ordered Sc₂Se₁.₅S₁.₅ (C2/m, no. 12)
functional: HSE03
theoretical Eg: 1.99 eV

Ba₃TiFe₂O₉ (barium titanium iron oxide) (P3̄m1, no. 164)
functional: PBEsol
maximum spin magnetic moment on a single atom: 3.423 μB

ordered PtSe₁.₅Te₀.₅ (P2/m, no. 10), two-dimensional structure, 1 layer
functional: optB88-vdW
theoretical Eg: 0.54 eV

Ba2SbAs (Cm)
functional: PET-OMat-S (machine-learned potential)
energy relative to the composition-weighted average of BaSb and BaAs in their C2/m forms: 22.18 meV atom⁻¹

CsRbLa₂O₄ (cesium rubidium lanthanum oxide) (P6̄m2, no. 187), (112̄0)-oriented surface, 7.4 Å film
functional: HSEsol
CBM depth below vacuum: 0.65 eV

Sc2S2Te (Immm), (010) surface, 7.6 Å film
functional: HSE06
E_surf: 0.38 J m-2

NpOSe (P4/nmm, no. 129)
functional: PBEsol+SOC
magnetic moment per atom: 0.89 μB per atom

AlB2-type VB₂ (P6/mmm, no. 191), vanadium-site sodium (Na_{V}), 1 in 8
functional: r2SCAN
ΔE_sub: 3.37 eV

intermetallic Zr₂MoCu (P4/mmm, no. 123)
functional: MACE-MPA-0 (machine-learned potential)
mean atomic volume: 18.2 Å³/atom

PtMnS₂O₈ (C2/m, no. 12)
functional: HSE06
remark: doubtful
hole effective mass mh* harmonically averaged over directions: 2.347 m_0

Ba₂Lu₂O₅ (barium lutetium oxide) (Ima2, no. 46), oxygen-site selenium (SeO) (site 1 of 3), 1 in 20
functional: HSE06
unit-cell edge length a: 16.94 Å
lattice parameter b: 6.313 Å
c-axis lattice parameter: 6.202 Å
mean distance between the dopant and its 2 nearest neighbours: 2.603 Å
volume change per atom: 3.150 %

Ti2Se (C2/m), (100) surface, 13.7 Å film
functional: PBEsol
D(E) averaged from about 0.2 eV below to about 0.2 eV above EF: 1.117 states/eV per atom

Ba₂ScBiO₆ (barium scandium bismuth oxide) (R3̄, no. 148), neutral vacancy on the oxygen sublattice (VO), 30-atom cell
functional: PBEsol
theoretical maximum gap around the Fermi energy: 1.469 eV
theoretical energy gap between occupied and unoccupied states: 1.469 eV

La₂ScPdO₆ (lanthanum scandium palladium oxide) (C2/m, no. 12), neutral vacancy on the oxygen sublattice (VO) (3-fold site), 30-atom cell, from the pure elements
functional: HSE06
remark: doubtful: it includes the strain energy of another functional's geometry
E_form: 1.24 eV

intermetallic HfPtPdCu (I4̄m2, no. 119), (100)-oriented surface, 4.0 Å film
functional: SOGGA
WF: 4.52 eV

LaB₂C (R3̄m, no. 166)
functional: HSE06
D(E) averaged from about 0.4 eV below to about 0.4 eV above EF: 0.226 states/eV per atom

Sr2In3GaO8 (R-3m)
functional: r2SCANh
mean atomic volume: 14.3 Å³/atom

Hg₃Cd₃S₅Te (P3m1, no. 156), neutral vacancy on the mercury sublattice (VHg) (site 3 of 3), 36-atom cell
functional: HSE06
theoretical maximum gap around the Fermi energy: 0.529 eV
theoretical energy gap between occupied and unoccupied states: 0.000 eV

TiTa6W (Pm-3)
functional: EAM (force field)
mean atomic volume: 18.4 Å³/atom

tetragonal YC₂ (I4/mmm, no. 139), carbon-site silicon (SiC), 1 in 16
functional: r2SCAN
ΔE_sub: 1.99 eV

LaMnSbO6 (P312), (11-20) surface, 10.2 Å film
functional: r2SCAN+rVV10
CBM depth below vacuum: 4.78 eV

Y3PtIn3Sn2 (P-62m), (10-10) surface, 13.0 Å film
functional: MACE-MPA-0 (machine-learned potential)
E_surf: 0.76 J m-2

CsLiHgSe₂ (cesium lithium mercury selenide) (I4̄m2, no. 119), lithium-site magnesium (MgLi), 1 in 5
functional: LDA
remark: doubtful: it includes the strain energy of another functional's geometry
ΔE_sub: 0.76 eV

CdSnSb₂ (cadmium tin antimonide) (I4̄2d, no. 122)
functional: PET-MAD-S 1.6 (machine-learned potential)
mean atomic volume: 34.9 Å³/atom

intermetallic Fe₃Co₄, (001)-oriented slab, about 10 Å thick ({100} on the underlying cubic axes), with Pd for the outermost Co
functional: WC
D(E) averaged from about 0.2 eV below to about 0.2 eV above EF: 0.701 states/eV per atom
spin polarisation in the vicinity of the Fermi level: -58.08 %
maximum spin magnetic moment on a single atom: 2.941 μB

Sc₄ZrN₅ (scandium zirconium nitride) (Immm, no. 71), (010)-oriented surface, 6.7 Å film
functional: r2SCAN
D(E) averaged from about 0.2 eV below to about 0.2 eV above EF: 0.172 states/eV per atom

half-Heusler CdNaAs, (110)-oriented surface, 18.4 Å film
functional: HSE06
theoretical lowest direct bandgap: 0.564 eV

intermetallic Nb₃WMo₂ (Cmmm, no. 65), (100)-oriented surface, 9.0 Å film
functional: HSEsol
D(E) averaged from about 0.2 eV below to about 0.2 eV above EF: 0.685 states/eV per atom

BaNb₂O₆ (barium niobium oxide) (Pbam, no. 55), niobium-site iridium (IrNb), 1 in 8
functional: vdW-DF2
cell spin magnetic moment: 1.999 μB
maximum spin magnetic moment on a single atom: 1.046 μB

SrAu₃Si₂ (strontium gold silicide) (P1̄, no. 2), silicon-site gallium (GaSi) (6-fold site), 1 in 8
functional: PET-MAD-S 1.6 (machine-learned potential)
ΔE_sub: -0.36 eV

intermetallic HgSnBi₂, (112̄0)-oriented slab, about 9 Å thick ({110} on the underlying cubic axes), with Zn for the outermost Hg
functional: r2SCAN
remark: doubtful
D(E) averaged from about 0.2 eV below to about 0.2 eV above EF: 0.487 states/eV per atom

AlIn₆P₆As (R3m, no. 160), neutral lithium in an interstitial position (Liᵢ), 42-atom cell
functional: PBEsol
remark: doubtful: it relaxed to a cell whose proportions differ from the given one's by over 8%
theoretical maximum gap around the Fermi energy: 0.452 eV
theoretical energy gap between occupied and unoccupied states: 0.000 eV